Formula & Theory & Remark & Result \\
\hline
cubic BaO(100)/cubic Cu3TaSe4(110) junction, lattice match 2 & r²SCAN+rVV10 with HSE06 band edges & - & VBO (BaO relative to Cu3TaSe4) -0.481 eV; CBO (BaO relative to Cu3TaSe4) 0.352 eV \\
rhombohedral RbHoSe2(11-20)/orthorhombic InS(010) junction, lattice match 2 & r²SCAN+rVV10 with HSE06 band edges & 4f levels left out & VBO (RbHoSe2 relative to InS) 0.530 eV; CBO (RbHoSe2 relative to InS) 1.21 eV \\
cubic Lu2O3(100)/tetragonal CaMoO4(001) junction & r²SCAN+rVV10 with HSE06 band edges & - & VBO (Lu2O3 relative to CaMoO4) 0.823 eV; CBO (Lu2O3 relative to CaMoO4) 1.72 eV \\
trigonal BaZnO2(0001)/rhombohedral B6As(01-12) junction & r²SCAN+rVV10 with HSE06 band edges & - & VBO (BaZnO2 relative to B6As) -1.51 eV; CBO (BaZnO2 relative to B6As) -0.920 eV \\